At the PBEsol level, the (110) surface of MgSiO3 post-perovskite (Cmcm) (7.7 Å film) shows an ionisation energy of 6.04 eV.
According to HSE06, Ag3GeS4 (I-42m) has a D(E) averaged from about 0.4 eV below to about 0.4 eV above EF of 0.496 states/eV per atom.
According to PBEsol, ZrGaAl (Pnma) has a D(E) averaged from about 0.4 eV below to about 0.4 eV above EF of 0.297 states/eV per atom.
According to optPBE-vdW, Ge substituting for Si in Ni6BSi2 (P31m) (1 in 6) has a D(E) averaged from about 0.4 eV below to about 0.4 eV above EF of 0.518 states/eV per atom.
According to HSEsol, BN (F-43m) has a computed width of the largest electronic gap close to EF of 5.698 eV and a computed energy gap between occupied and unoccupied states of 5.698 eV. Measurements on BN (F-43m) find a band gap of 6.5 eV (cubic, 300 K).
According to r2SCAN, Ag2In2SSe3 (No. 5) has a lattice parameter a of 13.15 Å, a b lattice parameter of 6.124 Å and a c lattice constant of 6.047 Å.
According to r2SCAN, the point defect Ti_V in a sheet of vanadium cadmium bromide V2CdBr6 (1 in 10) has an electron affinity of 3.52 eV.
At the vdW-DF2 level, ZrTa2Pt2Se10 (P3m1) shows a D(E) averaged from about 0.4 eV below to about 0.4 eV above EF of 0.327 states/eV per atom.
At the EV93 level, Li4Hf3TiRh4Pb4 (P-43m) shows an absorption edge at α = 10 μm⁻¹ of 1.552 eV, an optical reflectance for 589 nm light of 57.10 %, a real refractive index (589 nm) of 5.502, an absorption index k at 589 nm of 3.005, a real refractive index (193 nm) of 1.020 and an absorption index k at 193 nm of 2.274.
According to HSE06, the lithium tin selenide LiSn15Se16 (No. 229) has a computed energy gap between occupied and unoccupied states of 0.000 eV.
According to r2SCAN+rVV10, a (11-20) slab of nickel tin antimonide Ni2SnSb (No. 187) (5.9 Å film) has a surface formation energy of 1.49 J/m^2.
At the r2SCAN level, Ti2CrCo intermetallic (No. 225) (remark: doubtful) shows a formation energy per atom of -0.12 eV atom⁻¹.
At the r2SCAN level, the neutral point defect Rh_i in Y5Rh2Pd intermetallic (No. 69) (32-atom cell, from the pure elements) shows a formation energy of -0.54 eV.
According to HSE06, a (001) slab of indium selenide In2Se (No. 63) (6.0 Å film) has a D(E) averaged from about 0.2 eV below to about 0.2 eV above EF of 0.302 states/eV per atom.
At the WC level, a (101) slab of lithium yttrium sulfide LiYS2 (No. 141) (9.7 Å film) shows an ionisation energy of 5.69 eV.
At the r2SCAN level, NbAu5 intermetallic (No. 10) shows a bulk modulus of 161 GPa.
According to r2SCAN+SOC, a (101) slab of palladium selenide PdSe (No. 131) (9.5 Å film) (remark: doubtful: it includes the strain energy of another functional's geometry) has a surface formation energy of 0.59 J/m^2.
According to r2SCAN, the indium gallium aluminum selenide In2GaAlSe6 (No. 15) has an electron band mass of 0.17 m_0.
At the r2SCAN-L level, BaSr2Pd (Cmcm) (remark: doubtful: it includes the strain energy of another functional's geometry) shows a formation energy per atom of -0.34 eV atom⁻¹.
According to r2SCAN, La2Cu4AsP2 (C2221) has a mean atomic volume of 18.4 Å3/atom.
According to r2SCAN, the neutral point defect H_i in calcium ruthenium oxide Ca6RuO8 (No. 139) (30-atom cell) has a total spin magnetic moment of the cell of 3 μ_B and a max. atomic spin moment ms of 1.312 μ_B.
At the rVV10 level, the point defect Ta_V (site 2 of 2) in Mo2S3Se5V2 (No. 6) (1 in 4) shows a D(E) averaged from about 0.4 eV below to about 0.4 eV above EF of 0.578 states/eV per atom.
According to r2SCAN, the point defect Cd_Ag in Ca4MgAg intermetallic (No. 123) (1 in 4) has a D(E) averaged from about 0.4 eV below to about 0.4 eV above EF of 0.856 states/eV per atom.
According to r2SCAN, a (110) slab of Ti5Zn4Al intermetallic (No. 123) (7.9 Å film) has a magnetic moment of 0.55 μ_B/atom.